DFT results

Calculations on zinc blende GaN with Zr on 6.25% of the cation sites and compensating vacancies on 2.08% of the cation sites (stress-free, one quasi-random Ga44Zr3N48 cell) with GGA-PBEsol (remark: not checked against measurements) yield a total energy relative to the wurtzite structure of 20.2 meV per formula unit. Calculations on aqueous-phase scission of the silicon–oxygen bond in Si(OSiH₃)₂(OH)-OSiH₃ (a molecular model for SiO₂) by the NH₂O⁻ ion (3 further explicit waters, etchant at 1 mol/L, associative path) with ωB97M-V/C-PCM//B3LYP-D4 (remark: this method missed its lab check; B3LYP-D4 and ωB97M-V disagree, so the saddle may be misplaced; a lower path may exist) yield a Gibbs free energy barrier at 25 °C (largest rise from the reactants or any preceding minimum) of 70.8 kJ mol⁻¹ and a lg(k/s⁻¹) per bond from Eyring theory at 25 °C and c(etchant) = 1 mol/L of 0.4. Calculations on a free-standing 0.46 nm thick (111) film of Mo (Im-3m) (5 atomic layers, 300 K, current along [10-1], by projection on atomic spheres) with r²SCAN (remark: very sensitive to the Fermi level) yield a fraction of the ballistic conductance carried by layer 1 from the top of 29.8 %, a fraction of the ballistic conductance carried by layer 2 from the top of 14.3 % and a fraction of the ballistic conductance carried by layer 3 from the top of 11.9 %. With r²SCAN, we obtain for a Zn atom (bonded to 4 O; 2.72 Å from the defect) at an O vacancy holding one H (charge -1; as H on metal; the missing O was bonded to 2 In and 1 Ga; nearest metals In at 1.9 Å, Ga at 2.1 Å, In at 2.3 Å, Zn at 2.7 Å and Zn at 3.2 Å) in non-crystalline In–Ga–Zn oxide with [In]:[Ga]:[Zn] = 2:1:1 (remark: not checked against measurements; a learned potential made the glass; it may ionize in a larger cell; metals trap two of the electrons, and in HSE06 such forms are almost never as stable as charge +1; without the cell's charged background, about 0.2 eV higher per unit of positive charge; with the core hole its sign may differ) a Zn 1s binding energy shift in the initial-state approximation, relative to the Zn mean in the pristine film of -0.21 eV and a ΔEB(Zn 1s, initial state) with respect to the same site in the defect-free cell of -0.20 eV. With r²SCAN, we obtain for Hf₀.₅Zr₀.₅O₂ (polar orthorhombic Pca2₁) doped with Sb on 12.5% of the cation sublattice and charge-balanced by vacancies on 3.12% of O sites (stress-free, one quasi-random Hf14Zr14Sb4O62 cell, uniform polarization reversal with the polar and spacer layers swapping roles) (remark: the same calculation in r2SCAN+rVV10 missed its lab check; real films switch at far lower fields) a homogeneous-switching coercive field from the path's steepest slope, forward of 8.2 MV/cm and an intrinsic coercive field from the maximum slope of the switching path, backward of 4.2 MV/cm. With B2GP-PLYP-D3(BJ)//ωB97X-D3(BJ), we obtain for gaseous Zn(OH)(dmap) (name: (1-dimethylamino-2-propoxo)(hydroxo)zinc) (remark: not checked against measurements; the ion is at best metastable) a VDE (anion) of 0.99 eV. With r²SCAN, we obtain for an O atom (bonded to 2 In, 1 Ga and 1 Zn; 2.77 Å from the defect) at an O vacancy holding one H (charge +1; as H on metal; the missing O was bonded to 3 In; nearest metals In at 2.0 Å, In at 2.1 Å, In at 2.3 Å, Zn at 3.1 Å and In at 3.1 Å) in InGaZnO₄ in the amorphous state (remark: such values missed their lab check; a learned potential made the glass) a C_Q (e²qQ/h) of ¹⁷O of -2.11 MHz and an electric field gradient asymmetry parameter of 0.47. Calculations on gaseous SiMe2(OSiH3) (name: dimethyl(siloxo)silicon) with ωB97M-V//ωB97X-D3(BJ) yield a ΔE for cation relaxation from the neutral equilibrium structure of -1.33 eV and a negative-ion energy change on relaxing from the neutral's geometry of -0.70 eV. Calculations on the gas-phase reaction SeH(OMe) → SeH + OMe with a collision-limit estimate on PBE0-D3(BJ) (remark: not checked against measurements) yield a log10 of an upper bound on the high-pressure rate constant in s⁻¹ at 200 °C of -4.9, a log10 of an upper bound on the high-pressure rate constant in s⁻¹ at 300 °C of -1.1 and a log10 of an upper bound on the high-pressure rate constant in s⁻¹ at 400 °C of 1.6. With transition-state theory with Eckart tunneling on ωB97M-V//ωB97X-D3(BJ), we obtain for the gas-phase reaction Mo(MeCp)(CO)2(NO) + Si(NH2)4 → Mo(NH2)(CO)2(NO) + Si(NH2)3(cyclo[C(CH3)CHCHCHCH]) (second reactant: a molecular model of an amino group; surface modeled: silicon nitride) (remark: not checked against measurements; in ωB97M-V at 300 °C it's limited by the products' separation, so only an upper bound; another of the model's groups binds in the highest saddle, which may lie too low) a log10 of the high-pressure-limit rate constant (cm³ molecule⁻¹ s⁻¹) at 100 °C of -45.8, a log10 of the high-pressure-limit rate constant (cm³ molecule⁻¹ s⁻¹) at 200 °C of -37.6, a log10 of the high-pressure-limit rate constant (cm³ molecule⁻¹ s⁻¹) at 300 °C of -32.4 and a log10 of the high-pressure-limit rate constant (cm³ molecule⁻¹ s⁻¹) at 400 °C of -29.9. With HSE, we obtain for C on N's site in free-standing monolayer h-BN (remark: such sites, shapes and spins missed their lab check) a total magnetic moment (spin only) in charge state +1 of 0.0 μ_B, a minimum C–B distance for defect charge +1 of 1.53 Å, a Bader partial charge on the C atom, cell charge +1 of -1.89 e, a total magnetic moment (spin only) in charge state 0 of 1 μ_B, a minimum C–B distance for defect charge 0 of 1.51 Å and a Bader partial charge on the C atom, cell charge 0 of -2.13 e. Calculations on the reaction Ge2H6(g) → Ge2H5* + H* (dissociative adsorption) at the two atoms of one dimer (bare Si and bare Si) on H/Si(001)-(2×1), H-covered everywhere but the reaction site (2.36 nm² cell) with transition-state theory on r2SCAN+rVV10 (remark: this method missed its lab check on barriers) yield a log10 of the rate constant in s⁻¹ from the adsorbed state at 800 °C of 11.3 and a log10 of the rate constant in s⁻¹ from the adsorbed state at 1000 °C of 11.5.